| Compound | Case | Functional | Shortest distance from the molecule's Al to an inhibitor's H [angstrom] | Δz of the precursor's Al from the undisturbed layer's top heavy atom, positive above it [angstrom] | net Bader charge on the adsorbed molecule [e] |
|---|---|---|---|---|---|
| clean Cu(111) | AlCl3 adsorbed on a full inhibitor layer of butanethiol (bound by BuSH → C4H9S* + ½ H2; 6.1 per nm²), slab cell with a surface area of 1.48 nm² | r2SCAN+rVV10 | 2.07 | 2.7 | 0.00 |